Pd in place of one Mo atom 3.0 Å below the Mo(100) surface
functional: RPBE on rescaled rev-vdW-DF2 geometries
remark: the same calculation in rev-vdW-DF2 missed its lab check on pure metals
substitutional formation energy E_form (Pd supplied by solid palladium, Mo removed to solid molybdenum): 0.95 eV
E_seg (vs. equivalent site 4.6 Å deep, negative when this site is preferred): 0.11 eV

a shorted capacitor of wurtzite Al0.86Sc0.14N (0001) between Al(111) electrodes, 8 cation planes thick, ordered alloy with zigzag chains of the rarer cation, fcc Al strained to fit the film, abrupt single-domain model
functional: HSE06 band edges on the r2SCAN+rVV10 line-up
remark: this method missed its lab check; an electrode reconstructed
conduction-band offset from the electrode Fermi level (P away from the interface): 1.64 eV
electron barrier height for polarization directed toward the interface: 1.89 eV
φBp at the interface where P points from the electrode into the film: 3.24 eV
p-type SBH (polarization into the interface): 2.98 eV

pyridine adsorbed on Ge(111), with one H on each top Ge atom, intact molecule, surface coverage 0.80 nm^-2
functional: r2SCAN+rVV10 in VASP
remark: not checked against measurements
energy of adsorption, negative when adsorption is favorable: -0.32 eV

alpha-AlF3 (space group R-3c), Br on F's site
functional: r2SCAN with HSE06 band edges
remark: such peaks were too low in GaN
PL peak position for radiative electron capture by the +1 charge state: 5.55 eV

CH3CH(CH3)OH adsorbed on Ru(0001) precovered with 2.9 CH2CHCH2 per nm², 1.02 nm² cell
functional: rev-vdW-DF2
remark: this method missed its lab check on clean surfaces
Ead (negative = bound): -0.68 eV

diamond cubic Si (space group Fd-3m), Zn on Si's site next to Zn on Si's site, in its lowest form at each charge
functional: DFT-HSE06
remark: the spin is unsure
V_rel (q = 0): 6.9 Å^3
slope of the defect formation energy versus biaxial strain in the (001) plane (tensile positive) for charge state 0: -53 meV/%
strain derivative of the defect formation energy for uniaxial stress along [110] (tensile strain positive), charge state 0, minimum over defect orientations: -59 meV/%
strain sensitivity of the defect formation energy under [110] uniaxial tensile stress, signed maximum over orientations (q = 0): 10 meV/%

amorphous oxide of Ga and Zn in the atomic ratio 1:2, O atom (neighbours Zn at 1.88 Å (which has 2 O), Zn at 1.99 Å (4 O), Zn at 2.10 Å (5 O), Zn at 2.13 Å (4 O); 2.88 Å from the defect) at an O vacancy holding one H (charge 0; as H on metal; the missing O was bonded to 2 Ga and 1 Zn; nearest metals Zn at 1.6 Å, Ga at 1.9 Å, Ga at 2.1 Å, Zn at 3.1 Å and Zn at 3.5 Å)
functional: DFT-r2SCAN
remark: not checked against measurements; a learned potential made the glass; this form is never the stable one in HSE06
isotropic ¹⁷O hyperfine constant a_iso: -24.3 MHz
smallest-magnitude principal component of the oxygen-17 hyperfine interaction: -12.8 MHz
principal ¹⁷O hyperfine coupling constant of intermediate magnitude: -13.0 MHz
¹⁷O hyperfine tensor eigenvalue of greatest magnitude: -47.0 MHz

pristine Ta(110) slab, band of the skeletal bend at CH bonded to two C and two Ta (mixed with the symmetric Ta-C stretch of CH bonded to two C and two Ta; the lower in wavenumber of 2 such; 2 modes per cell) at the reacting site after the step RuCp2 → Ru(C5H5)* + C5H5*, 1.2 nm² supercell
functional: DFT-PBEsol
remark: not checked against measurements; the product may have lower forms
IR intensity per cell from the dynamic dipole normal to the surface: 0.1 km/mol